Calculated properties

Tl2MgSe2 (R-3m) by r2SCAN+rVV10 -> V/N 27.4 Å3/atom
GeSb2Se4 (R3m) by r2SCAN+D4 -> V/N 26.1 Å3/atom